We ran SevenNet-l3i5 (machine-learned potential) on Ag substituting for Ru in LaYRuPd in F-43m (1 in 8) and found that its substitution energy is -0.30 eV.
When the (010) surface of WVO4 in Pbcn (11.0 Å film) is calculated with HSE06 hybrid DFT (remark: not the ground state; doubtful: it includes the strain energy of another functional's geometry), the surface energy is 0.90 J/m².
When Ga on the Sn site (Ga_Sn) in SnGe2Si5 in Amm2, orthorhombic (1 out of 4) is calculated with PET-MAD-S 1.6 (machine-learned potential), the substitution energy is -0.49 eV.
We ran r2SCAN meta-GGA on a neutral Zn vacancy (5-fold site) in Ca2Zn3GaGe4 in P-4m2 (30-atom cell, from the pure elements) and found that its formation energy is 0.43 eV.
We ran BEEF-vdW on the (110) surface plane of Pd4Cu in I4/mmm, tetragonal (7.7 Å slab) (remark: doubtful: it includes the strain energy of another functional's geometry) and found that its surface energy is 1.45 J/m².
We ran PET-OMAD-S (machine-learned potential) on the (110) surface of ScHfAg4 in P4/mmm (9.9 Å film) and found that its surface energy is 1.31 J/m².
We ran HSE06 hybrid DFT on Sb substituting for Cu in chalcopyrite CuGaS2 in I-42d (1 in 8) and found that its substitution energy is 3.58 eV.
When Y8Ge3SbTe4 in R-3m, rhombohedral is calculated with DFT (PBEsol), the density of states within about 0.4 eV of the Fermi level is 0.228 states/eV per atom.
When ScRuGa5 in P4/mmm is calculated with r2SCAN meta-GGA, the density of states within about 0.4 eV of the Fermi level is 0.349 states/eV per atom.
When the (10-10) surface plane of Sc3RuAl3Sn2 in P-62m, hexagonal (12.0 Å slab) is calculated with DFT (PBEsol), the work function is 3.61 eV.
We ran HSEsol on a neutral vacant Zr site (Va_Zr) (site 1 of 3) in Hf2Zr5C7 in R-3m, rhombohedral (42-atom simulation cell) and found that its density of states within about 0.4 eV of the Fermi level is 0.221 states/eV per atom.
We ran r2SCAN meta-GGA on the (001) surface plane of scheelite-type RbO4I (6.5 Å slab) and found that its electron affinity is 4.47 eV.
We ran r²SCAN+D3(BJ) on Ga substituting for Cd (next to 4 Te) in Cd4STe3 in Pmm2 (1 in 16) (remark: doubtful) and found that its substitution energy is 1.08 eV.
We ran PET-OMAD-S (machine-learned potential) on the (100) surface plane of LaPtAlSi2 in I4mm, tetragonal (8.7 Å slab) and found that its surface energy is 1.02 J/m².
We ran r2SCAN meta-GGA on the (010) surface plane of CoPTe in P21/c, monoclinic (8.7 Å slab) and found that its surface energy is 1.05 J/m².
We ran DFT (PBEsol) on the (11-20) surface plane of V4InC2Sb in P-6m2, hexagonal (7.7 Å slab) and found that its surface energy is 2.20 J/m².